Simulation summary

elementary step HCOOH* → CHOH* + O* on the Ru(10-15) surface precovered by 1.2 chd nm⁻², 1.69 nm² cell, chd: 1,3-cyclohexadiene / harmonic transition-state theory on optB88-vdW//rev-vdW-DF2 (remark: the same calculation in rev-vdW-DF2 missed its lab check on clean surfaces' barriers; any barrier to entering the layer is left out) / log10 of the reactive sticking coefficient at 300 °C, neglecting site blocking by the layer: -0.3
CH3CH(CH3)OH* dissociation to CH3CH(CH2)OH* + H* on CH2CHCHCH2/Mo(110) with 1.8 CH2CHCHCH2 species/nm², periodic surface cell of 1.12 square nanometres / harmonic transition-state theory on r2SCAN+rVV10//rev-vdW-DF2 (remark: the same calculation in rev-vdW-DF2 missed its lab check on clean surfaces' barriers; the layer has a lower arrangement that the search missed; any barrier to entering the layer is left out; may be too fast, as any rise to the separated fragments isn't counted) / log10 of the reactive sticking coefficient at 300 °C, neglecting site blocking by the layer: -1.0
reaction Ir(cod)(Cp)* → Ir(cyclo[CCH2CH2CHCHCH2CH2CH])(Cp)* + H* on Ir(211) precovered with 7.7 NH per nm², 1.82 nm² cell, cod: 1,5-cyclooctadiene / harmonic transition-state theory on optB88-vdW//rev-vdW-DF2 (remark: the same calculation in rev-vdW-DF2 missed its lab check on clean surfaces' barriers; any barrier to entering the layer is left out; may be too fast, as any rise to the separated fragments isn't counted) / log10 of the reactive sticking coefficient at 300 °C, neglecting site blocking by the layer: -3.4